DFT results

compound	space group	case	method	specific surface energy [J/m²]
Ti4SiC2	P6_3/mmc, no. 194	(0001) surface	DFT (r2SCAN)	2.01